Compound, Symmetry, Functional, Remark, Result
IrMoTaHf, #216, r²SCAN, -, Hf 5d contribution to N(EF) in states per eV per Hf atom 0.14; Ta 5d contribution to N(EF) in states per eV per Ta atom 0.16; Mo 4d contribution to N(EF) in states per eV per Mo atom 0.19; Ir 5d contribution to N(EF) in states per eV per Ir atom 0.082
Ba4PdAs, P2/m, r2SCAN+rVV10, -, G 5.7 GPa; Young's modulus of elasticity 15.0 GPa; lateral contraction ratio ν 0.32; density ρ 4.13 g/cm3; bulk modulus (K) 13.7 GPa; universal anisotropy index A^U 1.5
UCrRbO6, #14, r2SCAN+U, -, "unsigned on-site spin magnetic moment (Cr, w/ SOC) 0.80 Bohr magnetons"
MnMoSc2, #99, r²SCAN, -, bulk resistivity times mean free path along the axis where the product is largest 42.7 ×10⁻¹⁶ Ω m²; current spin polarization 18 %
calcium zirconate (CaZrO3), #55, r²SCAN, -, Zr 4d PDOS per atom integrated over occupied states 1.8; mean energy of the filled zirconium 4d states measured from the valence band edge -2.67 eV; O 2p PDOS per atom integrated over occupied states 5.1; mean energy of the filled oxygen 2p states measured from the valence band edge -1.58 eV
Ag5SF2, #8, r²SCAN, -, mean Bader charge on silver atoms 0.41 e; mean Bader charge on sulfur atoms -0.57 e; mean Bader charge on fluorine atoms -0.75 e
YCeO2Se, #8, r2SCAN shifted to the HSE06 gap, -, photon energy at which the direct absorption coefficient reaches 1 μm⁻¹ 3.34 eV; calculated optical absorption onset relative to Eg 0.30 eV; photon energy at which the direct absorption coefficient reaches 10 μm⁻¹ 5.46 eV; direct-transition absorption coefficient α(589 nm) 0.00 per μm; ideal solar conversion efficiency of a 0.5 micron thick PV cell without phonon-assisted absorption 1.9 %
PdNa2P2O7, #15, r²SCAN, -, hull distance 0.0 meV/atom; cohesive energy 4.86 eV/atom; density ρ 3.50 g/cm3
PuLaBr5, #11, HSE06, -, calculated band gap Eg 0.7 eV
NbP, I41md, r²SCAN, -, Nb 4d PDOS per atom integrated over occupied states 4.3; mean energy of the filled niobium 4d states measured from the Fermi level -2.84 eV; P 3p PDOS per atom integrated over occupied states 3.5; mean energy of the filled phosphorus 3p states measured from the Fermi level -3.91 eV
AuRbSe2S, #15, r2SCAN+rVV10, -, S 3p PDOS per atom integrated over occupied states 4.3; mean energy of the filled sulfur 3p states measured from the valence band edge -3.16 eV
SnV2P3O12, #5, HSE06, -, calculated smallest valence-to-conduction band separation at the same k-point 1.99 eV; calculated electronic band gap Eg with SOC included 1.97 eV
WCrMnO6, #2, r2SCAN+U, -, O 2p PDOS per atom integrated over occupied states 4.9; mean energy of the filled oxygen 2p states measured from the valence band edge -3.58 eV
In2La5Si, #55, r²SCAN, -, La 5d contribution to N(EF) in states per eV per La atom 0.78; La 4f contribution to N(EF) in states per eV per La atom 0.097; In 5s contribution to N(EF) in states per eV per In atom 0.025; In 5p contribution to N(EF) in states per eV per In atom 0.52; Si 3p contribution to N(EF) in states per eV per Si atom 0.38
AgRb4I5, #79, r2SCAN+rVV10, -, principal component of the electric field gradient at the rubidium site -1.76 ×10²¹ V/m²; η of the EFG at Rb 0.83; modulus of the rubidium nuclear quadrupole coupling e²Qq/h 5.69 MHz; highest pure quadrupole resonance frequency of rubidium 3.16 MHz; principal component of the electric field gradient at the silver site -0.22 ×10²¹ V/m²; η of the EFG at Ag 0.00
Ir5Sc4Y, #123, r²SCAN, "metallic, and in good metals electrons carry most of the heat", "B/G 2.49; longitudinal acoustic velocity 4.70 km/s; transverse sound velocity 2.41 km/s; vm 2.70 km/s; θD 311 K; κL,min 0.79 W/m·K"